{"formula": "cadmium mercury oxide Cd5HgO6", "sg": "C2/m", "case": "Ga at the Cd position (site 2 of 3), 1 in 15", "xc": "HSE06", "electronic density of states near the Fermi level (within about 0.4 eV) [states/eV per atom]": 0.034}
{"formula": "vanadium iron sulfide V2Fe3S4", "sg": "Cm", "xc": "vdW-DF-cx", "electronic density of states near the Fermi level (within about 0.4 eV) [states/eV per atom]": 0.789, "spin polarization near the Fermi level [%]": -15.47, "largest atomic spin magnetic moment [Bohr magnetons]": 1.899}
{"formula": "Ca3Nb3Ir6Al2Zn", "sg": "F222", "xc": "r²SCAN+SOC", "electronic density of states near the Fermi level (within about 0.4 eV) [states/eV per atom]": 0.616, "enthalpy of mixing ΔH_mix from the I-4m2 end members CaNbIr2Al and CaNbIr2Zn [meV per atom]": -4.512}
{"formula": "Ti4SnC2P", "sg": "P-6m2", "case": "W at the Ti position (site 2 of 2), 1 in 16", "xc": "rev-vdW-DF2", "electronic density of states near the Fermi level (within about 0.4 eV) [states/eV per atom]": 0.387}
{"formula": "Ca2Pd3Si", "sg": "R-3m", "case": "neutral Ca vacancy, 24-atom cell", "xc": "r²SCAN+SOC", "electronic density of states near the Fermi level (within about 0.4 eV) [states/eV per atom]": 0.308}
{"formula": "barium tin germanide BaSn2Ge", "sg": "I-42m", "xc": "HSE06", "electronic density of states near the Fermi level (within about 0.4 eV) [states/eV per atom]": 0.403, "isotropic shear modulus μ (Hill approximation) [GPa]": 21.70, "aggregate Young's modulus Y (VRH) [GPa]": 54.81, "highest zone-center phonon frequency of the computed cell [cm⁻¹]": 173.8, "νH": 0.263, "polycrystalline P-wave velocity [km s⁻¹]": 3.264}
{"formula": "Nb4AlC3", "sg": "P63/mmc", "case": "Si substituting for C (site 1 of 2), 16.7% Si", "xc": "LDA", "electronic density of states near the Fermi level (within about 0.4 eV) [states/eV per atom]": 0.472}
{"formula": "Mg-Sc-Sn compound MgSc6Sn", "sg": "P-6m2", "xc": "HSE06", "electronic density of states near the Fermi level (within about 0.4 eV) [states/eV per atom]": 1.081}
{"formula": "Ta-Ir compound TaIr", "sg": "Pmma", "xc": "BLYP", "electronic density of states near the Fermi level (within about 0.4 eV) [states/eV per atom]": 0.777}
{"formula": "NiAs-type AlAs", "sg": "P63/mmc", "case": "Sb substituting for As, 1 in 18", "xc": "PBEsol", "remark": "doubtful", "electronic density of states near the Fermi level (within about 0.4 eV) [states/eV per atom]": 0.230}
{"formula": "Ca-Au-Ga compound Ca3Au2Ga7", "sg": "C2/m", "case": "Sc at the Ca position (16-fold site), 1 in 9", "xc": "HSE06", "electronic density of states near the Fermi level (within about 0.4 eV) [states/eV per atom]": 0.296}
{"formula": "Y-Ru-Al compound YRuAl11", "sg": "P-1", "case": "neutral vacant Al site (next to 10 Al), 26-atom cell", "xc": "HISS", "electronic density of states near the Fermi level (within about 0.4 eV) [states/eV per atom]": 0.292}